[PBEsol+DMFT] SnPd2SrP [I4mm], +2.4% biaxial strain in the (001) plane: largest lasting moment of a d shell in the paramagnet = 0.016 μB, largest instantaneous moment of a d shell = 0.673 μB, mass enhancement of the quasiparticles = 1.011
[PBEsol] UAgSn [P63/mmc]: density of states within about 0.2 eV of the Fermi level = 1.403 states/eV per atom, spin polarisation near the Fermi level = 45.58 %, shear modulus (Hill average) = 46.34 GPa, Young's modulus (Hill average) = 120.8 GPa, elastic constant C11 = 159.0 GPa, elastic constant C12 = 94.80 GPa
[MN15-L] hexagonal WC [P-6m2], -2.4% uniaxial strain along [1-100]: density of states within about 0.2 eV of the Fermi level = 0.118 states/eV per atom
[rev-vdW-DF2] SnAu2Ag [Cmc21] (remark: doubtful): density of states within about 0.2 eV of the Fermi level = 0.367 states/eV per atom
[PBEsol+DMFT] Al3Rh [P63/mmc]: largest lasting moment of a d shell in the paramagnet = 0.003 μB, largest instantaneous moment of a d shell = 1.107 μB, mass enhancement of the quasiparticles = 1.016
[r2SCAN] Cs3RbO2 [P-4m2]: energy of formation = -1.04 eV/atom
[GAM] Fe4Co3 [I4/mmm]: density of states within about 0.2 eV of the Fermi level = 0.514 states/eV per atom, spin polarisation near the Fermi level = -48.62 %, largest spin moment on one atom = 2.901 μB
[mBJ] Zn2Be2STe3 [Pmm2], at 1 GPa: mean electron mass = 0.44 m_e
[PET-OMat-S (machine-learned potential)] Zr2SiC [P63/mmc]: volume = 16.3 Å³/atom
[PBEsol] NiNaF3 [Pm-3m]: energy of formation = -2.05 eV/atom
[PBEsol] Rh3AgCu2Al2 [Pmmm] (remark: without LO-TO splitting): top optical phonon = 363 cm-1
[LDA] FePd6Pt [P4/mmm]: net moment = 0.59 μB/atom
[HSE06] CdTaNi2 [P4/mmm]: elastic constant C13 = 85.37 GPa, elastic constant C33 = 203.1 GPa, elastic constant C44 = 54.65 GPa, Poisson's ratio (Hill average) = 0.304, longitudinal speed of sound in a polycrystal = 4.484 km/s, transverse speed of sound in a polycrystal = 2.380 km/s
[PBEsol] W2ZrC2 [Immm] (remark: without LO-TO splitting): top optical phonon = 694 cm-1
[MACE-MPA-0 (machine-learned potential)] CoAlNa2O4 [P2/m]: elastic Debye temperature = 626.6 K
[HSE06] Au3Ta [Pmmn]: volume = 17.2 Å³/atom